According to r2SCAN ΔSCF on r2SCAN+rVV10 geometries, an F atom (bonded to Ti, and to Hf of the surface; one of 2 alike) of intact adsorbed TiF4 on hydroxyl-covered monoclinic HfO2(-111) with OH densities of 2.3 nm⁻² (terminal) and 2.3 nm⁻² (bridging) (coverage 0.76 per nm²) (remark: not checked against measurements) has a F 1s core-level shift (CLS) from the line of F bound to Ti in gas-phase TiF4 of -2.36 eV, a F 1s CLS in the initial-state approximation, relative to F bonded to Ti in isolated TiF4 molecules of -0.87 eV and a final-state contribution to the F 1s core-level shift relative to F bonded to Ti in gas-phase TiF4 of -1.49 eV.